{"formula": "reaction Si(NCO)3(g) + e⁻ → Si(NCO)2⁺(g) + NCO(g) + 2e⁻", "xc": "PBE0-D3(BJ)//ωB97X-D3(BJ)", "remark": "not checked against measurements", "thermochemical threshold Eth(0 K) [eV]": 12.39}
{"formula": "amorphous In-Ga-Zn oxide (In:Ga:Zn = 1:3:6)", "case": "Zn atom (bonded to 3 O and 1 H; to 4 O without the defect; 1.84 Å from the defect) (the higher in coupling of 2 such) at an O vacancy holding one H (charge +1; as H on metal; the missing O was bonded to 1 Ga and 3 Zn; nearest metals Zn at 1.7 Å, Zn at 1.9 Å, Zn at 2.2 Å, Ga at 2.9 Å and Zn at 2.9 Å)", "xc": "LAK on r2SCAN geometries", "remark": "such values missed their lab check; a learned potential made the glass; the sign means little, as η is near 1", "zinc-67 quadrupolar coupling C_Q [MHz]": 23.4}
{"formula": "adsorbed cyclo-CCH(O)CHCH2CHCH on the (211) surface of iridium", "xc": "r2SCAN+rVV10//rev-vdW-DF2", "remark": "the same calculation in rev-vdW-DF2 missed its lab check", "ΔE_form with H2O, CH4 and H2 gases as the energy reference [eV]": 5.74}
{"formula": "elementary step CH2CCH* → CHCCH* + H* on the Si-terminated (011) surface of PtSi (axes b < a < c)", "xc": "harmonic transition-state theory on rev-vdW-DF2", "remark": "this method missed its lab check on barriers", "log10 k_fwd (s⁻¹) at 200 °C": 3.6, "log10 k_fwd (s⁻¹) at 300 °C": 5.3, "log10 k_fwd (s⁻¹) at 400 °C": 6.5, "log₁₀(k_−1/s⁻¹), reverse step, per site with θ = 1 for each reacting adsorbate, T = 300 °C": 0.8}
{"formula": "amorphous In-Ga oxide (In:Ga = 1:5)", "case": "O vacancy (charge +1; the missing O was bonded to 1 In and 2 Ga; nearest metals In at 2.0 Å, Ga at 2.0 Å, Ga at 3.1 Å, Ga at 3.1 Å and Ga at 3.5 Å)", "xc": "DFT-r2SCAN", "remark": "not checked against measurements; a learned potential made the glass; this form is never the stable one in HSE06", "overall ESR hyperfine broadening from In, Ga and H nuclei (standard deviation σ) [mT]": 315.6, "second-moment width √M2 of the full In, Ga and H ESR hyperfine envelope omitting the nucleus with the largest share of M2 [mT]": 42.9, "spin delocalization (participation ratio, fraction of the ~180-atom cell)": 0.046}
{"formula": "cluster of 6 Rh atoms on Si(111) with each top Si atom bonded to one CH3", "case": "putative global minimum, unreacted with the surface", "xc": "HSE06+D3(BJ)//r2SCAN+rVV10", "remark": "the same calculation in r2SCAN+rVV10 missed its lab check; may include a change of the surface itself; rests on an intact structure that is metastable against reacting with the surface", "mean adsorption energy per atom relative to free atoms (positive = exothermic) [eV]": 2.66, "ΔE of fission into supported clusters of size 4 and 2 [eV]": 3.73}
{"formula": "Σ3 (33-2)/(-1 -1 14) [1-10] asymmetric tilt GB in bcc W", "xc": "DFT-r2SCAN", "largest interstitial void radius, measured to the nearest nucleus [Å]": 2.15}
{"formula": "gas-phase reaction ZnCl(OH) → ZnCl + OH", "xc": "PBE0-D3(BJ)", "Zn-O internuclear distance to the outgoing ligand in the undissociated reactant [Å]": 1.756, "total Mayer-Wiberg bond order to the leaving ligand": 0.50, "relaxed force constant (1/compliance constant) of the scissile bond [N/m]": 376, "total Bader charge of the departing ligand in the reactant complex [e]": -0.60, "vertical bond dissociation energy, electronic energy only [kJ mol⁻¹]": 401}
{"formula": "polar orthorhombic (Pca21) Hf0.5Zr0.5O2 with La on 3.12% of the cation sites and Ta on 3.12% of the cation sites", "case": "stress-free, one quasi-random Hf15Zr15LaTaO64 cell, lowest unconstrained path found for polarization reversal in 32 formula units", "xc": "DFT-r2SCAN", "remark": "not checked against measurements", "ferroelectric switching barrier [meV per formula unit]": 48.4}
{"formula": "gaseous HfOF", "case": "name: fluorooxohafnium", "xc": "ωB97M-V//ωB97X-D3(BJ)", "proportion of Hf 6s character in the vertically ionised molecular orbital [%]": 68, "proportion of Hf 5d character in the vertically ionised molecular orbital [%]": 20, "residual weight of the vertically ionized orbital after projecting out the occupied free-atom shells [%]": 11, "root-mean-square orbital radius r_rms of the electron removed by vertical ionization [Å]": 1.8}
{"formula": "Sc-doped wurtzite AlN with Sc on 50% of cation sites, filling adjacent (0001) planes one after another", "case": "lowest unconstrained ferroelectric switching pathway identified for 48 f.u., Al24Sc24N48 supercell, zero external stress", "xc": "HSE06 on r2SCAN+rVV10 geometries", "remark": "not checked against measurements; the path passes a structure below both polar states; its saddle is one of uniform reversal", "ferroelectric switching barrier [meV per formula unit]": 36.8}
{"formula": "amorphous SiO2 with 4.1 OH per nm²", "case": "reaction O-H* + MoO2Cl2 → O-MoO2Cl* + HCl at a full inhibitor layer of butylphosphonic acid (bound by BuPO3H2 + OH* → PC4H10O3* + H2O; 3.4 per nm²), less one molecule per cell,, 1.45 nm² cell, gas at 10 Pa", "xc": "transition-state theory on optB88-vdW//r2SCAN+rVV10", "remark": "not checked against measurements; an unconfirmed saddle; one patch of a glass that a learned potential made; the separated products may be too high; the slab has a lower form; with estimated vibrations", "log10(r_net / s⁻¹) per site at 250 °C, competing reactions neglected": 0.8, "log10(r_net / s⁻¹) per site at 400 °C, competing reactions neglected": 0.6, "log10(r_net / s⁻¹) per site at 550 °C, competing reactions neglected": 0.5}
{"formula": "anatase TiO2", "sg": "I41/amd", "case": "interstitial As", "xc": "DFT-r2SCAN", "arsenic Bader net charge at a total defect charge of +5 [e]": 2.90, "arsenic Bader net charge at a total defect charge of +3 [e]": 1.81}
{"formula": "gaseous SbClBr2", "case": "name: dibromochloroantimony", "xc": "binary-encounter-Bethe (BEB) theory on Hartree-Fock orbitals with an ωB97M-V threshold", "remark": "not checked against measurements", "total electron-impact ionization cross section Q_ion(100 eV) [Å²]": 13.7, "total electron-impact ionization cross section Q_ion(200 eV) [Å²]": 10.3, "total electron-impact ionization cross section Q_ion(500 eV) [Å²]": 5.73, "total electron-impact ionization cross section Q_ion(1000 eV) [Å²]": 3.40}
{"formula": "pair of neutral F and Re atoms in vacuum", "case": "lowest electronic state found, interaction energy divided by the bare nuclear Coulomb repulsion", "xc": "scalar-relativistic r2SCAN", "remark": "not checked against measurements; lacks spin-orbit coupling, which matters here", "interatomic screening function at 0.8 Å separation": 0.0136, "interatomic screening function at 0.9 Å separation": 0.00886, "interatomic screening function at 1 Å separation": 0.00572, "interatomic screening function at 1.1 Å separation": 0.00357, "interatomic screening function at 1.2 Å separation": 0.00209, "interatomic screening function at 1.3 Å separation": 0.00109}
{"formula": "amorphous In-Zn oxide (In:Zn = 1:3)", "case": "In atom (bonded to 5 O at 2.08 to 2.33 Å), defect-free, quenched sample 3", "xc": "HSE06 on r2SCAN geometries", "remark": "such values missed their lab check, which had only other elements; a learned potential made the glass", "¹¹⁵In quadrupolar coupling constant C_Q [MHz]": -288}